{"compound": "Ti5Ru4Al", "space_group": "P4/mmm", "method": "DFT-PBEsol", "bulk modulus B0 [GPa]": 198}